DFT results

* MoSi2N4/BiI3 van der Waals heterostructure: HSE06 with r2SCAN's spin-orbit shift calculated lower sheet's gap 2.16 eV, calculated upper sheet's gap 2.40 eV
* P41212 SiO2(100) on I-42d CuInSe2(110): r2SCAN+rVV10 with HSE06 band edges valence offset (film less substrate) -2.89 eV, conduction offset (film less substrate) 3.92 eV
* Dy2O3(110)/Ga2AsP(112) [zincblende (110)] interface: r2SCAN+rVV10 with HSE06 band edges (remark: 4f levels left out) valence offset (film less substrate) -3.11 eV, conduction offset (film less substrate) 0.619 eV
* CoSi2(110)/ferroelectric orthorhombic ZrO2(110) stack: r2SCAN+rVV10 (remark: this method failed a lab check: work of separation) work of separation 1.81 J/m²
* Pm-3m SrTiO3(100) on P-43m Cu3NbSe4(100): r2SCAN+rVV10 shortest distance across 1.84 Å
* interface between CuPd(110) and Sr-terminated SrSnO3(010): r2SCAN+rVV10 with HSE06 band edges electron barrier 0.821 eV
* TaC(100)/GaAs(110) stack: r2SCAN+rVV10 (remark: this method failed a lab check: work of separation) work of separation 0.918 J/m²
* PbCl2(001)/Ag4SiO4(101) interface: r2SCAN+rVV10 with HSE06 band edges valence offset (film less substrate) -1.64 eV, conduction offset (film less substrate) 0.821 eV